| formula | space group | case | theory | remark | result |
|---|---|---|---|---|---|
| A-type La2O3 | - | Sb_La center, μ_tot(q = +2) = 0 μB, μ_tot(q = +1) = 1 μB, q = +2 in a metastable atomic configuration | DFT-HSE06 | one charge is never the lowest (negative U); the host also self-traps holes; such energies were too low in their lab check | vertical emission energy if radiative (hole capture at charge +1) 0.56 eV; vertical photoionization energy (hole release from charge +2) 3.67 eV |
| RuOF4(ads) → RuOF3(ads) + F(ads) on Ru(0001) at a Si precoverage of 11.8 nm⁻² | - | in-plane cell area 1.02 nm² | rev-vdW-DF2 | this method missed its lab check on clean surfaces' barriers; the surface itself rearranges; an adsorbed state may be short-lived; it may split as it lands; the layer has a lower arrangement that the search missed; further bonds break past the saddle | activation barrier from the adsorbed reactant 0.06 eV |
| Al2O3(1-102) (α phase, clean surface) | - | surface Al atom (bonded to 5 O, and to O of the adsorbate; 0.2 Å below the adsorbate-free surface's top heavy atom) beside intact adsorbed EtOH, surface coverage 0.82 nm⁻² | HSE06 ΔSCF on r2SCAN+rVV10 geometries | its calibration, in a metal, may not carry over | core-level Al 2p3/2 binding energy (from the vacuum level of the adsorbate-free surface, calibrated to one measured line) 79.21 eV |
| amorphous Ga-Zn oxide (Ga:Zn = 1:2) | - | O atom (neighbours Ga at 1.81 Å (which has 4 O), Ga at 1.83 Å (4 O), Zn at 2.01 Å (4 O)), defect-free, quenched sample 3, 1 eV broadening, energy scale calibrated to ZnO's measured peak | r2SCAN with a full core hole | such values missed their lab check; a learned potential made the glass | onset of the O K-edge absorption (where the cross-section reaches 0.25 Mb) 532.62 eV; centroid of the O K-edge absorption (over 528 to 548 eV) 538.68 eV; peak energy of the O K-edge absorption (the only peak) 535.3 eV |
| added Bi atom in a-Ti38B25N37 | - | atom relaxed after insertion at the largest voids, unweighted mean over sites | PBEsol on r2SCAN geometries | not checked against measurements; a learned potential made the glass | solution energy (against bulk Bi) 2.74 eV |
| Si dangling bond (backed by three O) with added O near the interface of SiO2 on Si(110) | - | distance from interface 2 into the amorphous SiO2: 4.3 Å | DFT-r2SCAN | one site in one model; shallow levels aren't counted; a lower structure may be missing | stable charge across the gap of Si -1 e |
| shorted metal-ferroelectric-metal structure of Pca2_1 Hf0.5Zr0.5O2(001) with Ti-terminated TiN(111) as top and bottom electrodes | - | 8 cation planes thick, ordered alloy, rock-salt TiN strained to fit the film, single domain, polarization counted from cubic fluorite, with Sn in place of all the outermost cations at its top interface, polarized away from the top interface | r2SCAN+rVV10 | not checked against measurements; the film became distorted at an interface | mean out-of-plane polar cation-anion offset in the bulk 0.29 Å |
| Rh | Fm-3m | cleavage through a sheet of Ag on Rh sites in the (111) plane, 4.0 Ag per nm² or 1 per 4 primitive cells of the plane, neutral cell, cut between atomic planes 2.19 Å apart, with Ag on the relaxed surface after cleaving | DFT-r2SCAN | r2SCAN probably overstates the clean faces' magnetism | work function (of the face with Ag) 5.00 eV |